Simulation summary

With r2SCAN+rVV10, we obtain for amorphous silicon zirconium oxynitride (Si0.93Zr0.07O0.181N1.213) (remark: a learned potential made the glass; this method failed its lab check; its conductivities tend to be low) a vibrational thermal conductivity at 600 K in the Allen–Feldman model of 1.61 W/m-K.

With r2SCAN+rVV10, we obtain for a-Hf0.61Nb0.39O2.2 (remark: a learned potential made the glass; this method failed its lab check; its conductivities tend to be low) a vibrational thermal conductivity at 100 K in the Allen–Feldman model of 0.367 W/m-K, a vibrational thermal conductivity at 150 K in the Allen–Feldman model of 0.511 W/m-K, a vibrational thermal conductivity at 200 K in the Allen–Feldman model of 0.623 W/m-K, a vibrational thermal conductivity at 250 K in the Allen–Feldman model of 0.706 W/m-K, a vibrational thermal conductivity at 400 K in the Allen–Feldman model of 0.847 W/m-K and a vibrational thermal conductivity at 500 K in the Allen–Feldman model of 0.893 W/m-K.

Calculations on a-TiZrOx (Ti:Zr = 56:44) with r2SCAN+rVV10 (remark: a learned potential made the glass; this method failed its lab check; its conductivities tend to be low) yield a vibrational thermal conductivity at 600 K in the Allen–Feldman model of 1.36 W/m-K.

Calculations on amorphous indium tungsten oxide (W/(In+W) = 0.11) with r2SCAN+rVV10 (remark: a learned potential made the glass; this method failed its lab check; its conductivities tend to be low) yield a vibrational thermal conductivity at 600 K in the Allen–Feldman model of 0.855 W/m-K.

With r2SCAN+rVV10, we obtain for a-C0.65B0.26N0.09 (ρ = 2.382 g/cm³) (remark: a learned potential made the glass; this method failed its lab check; its conductivities tend to be low) a vibrational thermal conductivity at 100 K in the Allen–Feldman model of 0.449 W/m-K, a vibrational thermal conductivity at 150 K in the Allen–Feldman model of 0.829 W/m-K, a vibrational thermal conductivity at 200 K in the Allen–Feldman model of 1.21 W/m-K, a vibrational thermal conductivity at 250 K in the Allen–Feldman model of 1.56 W/m-K, a vibrational thermal conductivity at 400 K in the Allen–Feldman model of 2.30 W/m-K and a vibrational thermal conductivity at 500 K in the Allen–Feldman model of 2.59 W/m-K.

With r2SCAN+rVV10, we obtain for amorphous indium tin oxide (Sn/(In+Sn) = 0.05) (remark: a learned potential made the glass; this method failed its lab check; its conductivities tend to be low) a vibrational thermal conductivity at 100 K in the Allen–Feldman model of 0.459 W/m-K, a vibrational thermal conductivity at 150 K in the Allen–Feldman model of 0.602 W/m-K, a vibrational thermal conductivity at 200 K in the Allen–Feldman model of 0.700 W/m-K, a vibrational thermal conductivity at 250 K in the Allen–Feldman model of 0.766 W/m-K, a vibrational thermal conductivity at 400 K in the Allen–Feldman model of 0.864 W/m-K and a vibrational thermal conductivity at 500 K in the Allen–Feldman model of 0.892 W/m-K.

Calculations on a-As0.31Ge0.28Se0.25Te0.16 with r2SCAN+rVV10 (remark: a learned potential made the glass; this method failed its lab check; its conductivities tend to be low) yield a vibrational thermal conductivity at 600 K in the Allen–Feldman model of 0.152 W/m-K.

Calculations on amorphous Si79Al21 oxynitride with 60% N with r2SCAN+rVV10 (remark: a learned potential made the glass; this method failed its lab check; its conductivities tend to be low) yield a vibrational thermal conductivity at 600 K in the Allen–Feldman model of 1.60 W/m-K.